r2SCAN predicts that K2PtPu3O12 (P1) has an electron band mass of 5.60 m0.